compound, case, method, remark, result
bare Ir(111), "Ti atom (in Cl2Ti; bonded to 2 Cl, and to 4 Ir of the surface) of the adsorbed product of the step TiCl3* → TiCl2* + Cl* (earlier: TiCl4 dissociates at its bond to Cl), coverage 0.98 per nm²", r2SCAN+rVV10, the product may have lower forms, d_min(Ti–Cl) 2.22 Å; max. Ti-Cl bond distance 2.31 Å; length of the shortest bond from titanium to surface iridium 2.40 Å; d_max(Ti–Ir_surf) 3.20 Å; vertical position with respect to the top non-H surface atom prior to adsorption 2.0 Å
"Ru(0001), with a quarter layer of O in hcp hollows (2×2)", "Ti atom (in Cl3Ti; bonded to 3 Cl, and to 2 O and Ru of the surface) of the adsorbed product of the step TiCl4 → TiCl3* + Cl*, coverage 0.99 per nm²", r2SCAN+rVV10, the product may have lower forms, d_min(Ti–Cl) 2.21 Å; max. Ti-Cl bond distance 2.48 Å; length of the shortest bond from titanium to surface oxygen 1.83 Å; d_max(Ti–O_surf) 1.88 Å; interatomic distance of the Ti-Ru bond (adsorbate to substrate) 2.66 Å; vertical position with respect to the top non-H surface atom prior to adsorption 1.4 Å
clean Rh(111) surface, "Ti atom (in Cl3Ti; bonded to 3 Cl, and to 3 Rh of the surface) of the adsorbed product of the step TiCl4 → TiCl3* + Cl*, surface coverage 1.01 nm⁻²", r2SCAN+rVV10, the product may have lower forms, d_min(Ti–Cl) 2.22 Å; max. Ti-Cl bond distance 2.33 Å; length of the shortest bond from titanium to surface rhodium 2.27 Å; d_max(Ti–Rh_surf) 2.87 Å; vertical position with respect to the top non-H surface atom prior to adsorption 2.1 Å
bare amorphous InGaZnO4, "Ti atom (bonded to 4 Cl, and to 2 O of the surface) of intact adsorbed TiCl4, coverage 0.86 per nm²", r2SCAN+rVV10, "one small patch, and a learned potential made the glass", d_min(Ti–Cl) 2.20 Å; max. Ti-Cl bond distance 2.54 Å; length of the shortest bond from titanium to surface oxygen 1.86 Å; d_max(Ti–O_surf) 2.12 Å; vertical position with respect to the top non-H surface atom prior to adsorption 0.4 Å